| Crystal | System | Method | Remark | Result |
|---|---|---|---|---|
| amorphous InGaZnO4 | In atom (neighbours O at 2.06, 2.07, 2.11 and 2.64 Å; nearest metal Ga at 3.28 Å; 1.91 Å from the defect) with the most spin in its sphere at an O vacancy (charge +1; the missing O was bonded to 2 In and 1 Ga; nearest metals In at 1.9 Å, In at 2.0 Å, Ga at 2.6 Å, Ga at 2.7 Å and In at 3.5 Å) | HSE06 on r2SCAN geometries | a learned potential made the glass | s contribution to the local spin moment in the PAW sphere 0.104 electrons; atomic p spin population (PAW sphere) 0.071 electrons; d-orbital spin population in the atom's PAW sphere 0.004 electrons |
| amorphous ternary oxide containing gallium and zinc in a mole ratio of 1 to 1 | O atom (neighbours Ga at 1.85 Å (which has 4 O), Ga at 1.85 Å (3 O), Zn at 1.96 Å (4 O); 3.36 Å from the defect) at an O vacancy (charge +1; the missing O was bonded to 3 Ga; nearest metals Ga at 1.8 Å, Ga at 2.0 Å, Ga at 2.1 Å, Zn at 3.3 Å and Zn at 3.6 Å) | LAK on r2SCAN geometries | a learned potential made the glass; this form is never the stable one in HSE06 | s contribution to the local spin moment in the PAW sphere 0.008 electrons; atomic p spin population (PAW sphere) 0.067 electrons |
| amorphous ternary oxide containing gallium and zinc in a mole ratio of 2 to 1 | H atom (neighbours Ga at 1.65 Å (which has 4 O), Ga at 1.79 Å (4 O); nearest O at 2.47 and 2.49 Å) at an O vacancy holding one H (charge 0; as H on metal; the missing O was bonded to 3 Ga; nearest metals Ga at 1.7 Å, Ga at 1.7 Å, Ga at 2.0 Å, Ga at 3.3 Å and Zn at 3.4 Å) | LAK on r2SCAN geometries | a learned potential made the glass; this form is never the stable one in HSE06 | s contribution to the local spin moment in the PAW sphere 0.031 electrons |
| amorphous In-Ga-Zn oxide (In:Ga:Zn = 1:2:1) | O atom (neighbours Ga at 1.92 Å (which has 5 O), In at 2.15 Å (4 O), In at 2.21 Å (5 O), In at 2.38 Å (6 O); 3.55 Å from the defect) at an O vacancy holding one H (charge 0; as H on metal; the missing O was bonded to 1 In and 2 Zn; nearest metals Zn at 1.8 Å, Zn at 1.8 Å, In at 2.6 Å, Ga at 3.3 Å and Ga at 3.7 Å) | HSE06 on r2SCAN geometries | a learned potential made the glass; this form is never the stable one in HSE06 | s contribution to the local spin moment in the PAW sphere 0.008 electrons; atomic p spin population (PAW sphere) 0.084 electrons |
| amorphous ternary oxide containing gallium and zinc in a mole ratio of 1 to 5 | Ga atom (neighbours O at 1.82, 1.84, 1.88 and 1.93 Å; nearest metal Zn at 3.03 Å; 4.77 Å from the defect) at an O vacancy (charge +1; the missing O was bonded to 2 Ga and 1 Zn; nearest metals Ga at 1.8 Å, Ga at 2.0 Å, Zn at 2.6 Å, Zn at 3.0 Å and Zn at 3.4 Å) | HSE06 on r2SCAN geometries | a learned potential made the glass; this form is never the stable one in HSE06 | s contribution to the local spin moment in the PAW sphere 0.003 electrons; atomic p spin population (PAW sphere) 0.005 electrons; d-orbital spin population in the atom's PAW sphere 0.001 electrons |
| amorphous In-Ga-Zn oxide (In:Ga:Zn = 2:1:2) | In atom (neighbours O at 2.09, 2.12, 2.19, 2.24, 2.35 and 2.49 Å; nearest metal Zn at 2.97 Å; 4.72 Å from the defect) at an O vacancy (charge +1; the missing O was bonded to 1 In and 2 Ga; nearest metals Ga at 1.6 Å, Ga at 2.0 Å, In at 2.5 Å, Zn at 3.4 Å and Zn at 3.5 Å) | r2SCAN | a learned potential made the glass; the structure isn't a minimum in HSE06; it may ionize in a larger cell; this form is never the stable one in HSE06 | s contribution to the local spin moment in the PAW sphere 0.002 electrons; atomic p spin population (PAW sphere) 0.001 electrons; d-orbital spin population in the atom's PAW sphere 0.000 electrons |
| amorphous In-Ga-Zn-O (In:Ga:Zn = 5:1:6) | O atom (neighbours Zn at 1.93 Å (which has 3 O), Zn at 2.00 Å (4 O), Zn at 2.01 Å (4 O), Zn at 2.01 Å (4 O); 2.21 Å from the defect) at an O vacancy (charge +1; the missing O was bonded to 1 In and 3 Zn; nearest metals In at 1.6 Å, Zn at 2.0 Å, Zn at 2.2 Å, Zn at 2.6 Å and Zn at 3.0 Å) | r2SCAN | a learned potential made the glass; this form is never the stable one in HSE06 | s contribution to the local spin moment in the PAW sphere 0.007 electrons; atomic p spin population (PAW sphere) 0.054 electrons |
| Ga2O3 in the amorphous state | H atom (no metal; nearest O at 2.23 and 2.35 Å) with the most spin in its sphere at interstitial H (charge 0; as unbonded H; nearest metals Ga at 2.4 Å, Ga at 2.7 Å, Ga at 2.8 Å, Ga at 2.9 Å and Ga at 3.0 Å) | HSE06 on r2SCAN geometries | a learned potential made the glass; this form is never the stable one in HSE06 | s contribution to the local spin moment in the PAW sphere 0.358 electrons |